| crystal | case | method | remark | absolute IR intensity A per cell (E-field perpendicular to the surface) [km/mol] |
|---|---|---|---|---|
| α-cristobalite SiO2(101) with 4.9 single silanols per nm² | band of the wag of NH2 bonded to Hf (one mode per cell) at the reacting site after the step O-HfBr3* + NH3 → O-HfBr2(NH2)* + HBr (earlier: HfBr4 binds at O-H and loses Br as HBr), 1.6 nm² cell | HSE06-D3(BJ) | not checked against measurements; the product may have lower forms; less sure, as it couples to atoms that were held | 32 |
| otherwise hydrogen-terminated Si(110) surface | band of the Si-H stretch of SiH bonded to three Si (2 modes per cell) beside the reacting site before the step SiH3Cl(g) → SiH3* + Cl* (at two bonded surface atoms (bare Si and bare Si)), cell area 1.3 nm² | rev-vdW-DF2 | not checked against measurements | 17 |
| β-Si3N4(0001) with 6.0 NH2 and 6.0 NH per nm² | band of the Si-N stretch of NH2 bonded to Si (2 modes per cell) at the reacting site after the step N-H* + Mo(NtBu)2(NMe2)2 → N-Mo(NtBu)2(NMe2)* + HNMe2, 1.5 nm² cell | r2SCAN+rVV10 | not checked against measurements; the product may have lower forms | 0.0 |
| OH/H-terminated Ge(100)-(2×1) (one of each per dimer, all OH on the same side of the dimer row) | band of the torsion of OH bonded to Ge (one mode per cell) at the reacting site after the step O-H* + Hf(NMe2)4 → O-Hf(NMe2)3* + HNMe2, cell area 1.3 nm² | r2SCAN+rVV10 | not checked against measurements; the product may have lower forms | 0.1 |